Computed values

compound & system & method & remark & dNN(K–N) at q = -1 [Å] \\
\hline
α-Si₃N₄ & Kᵢ center & HSE & this charge state isn't settled & 2.45 \\